When C6H8N2O3 (space group P-1, no. 2) is calculated with r2SCAN+rVV10, the volume is 9 Å³ per atom. We ran r²SCAN on YNiAl4 (space group Cmcm) and found that its volume is 17 Å³ per atom.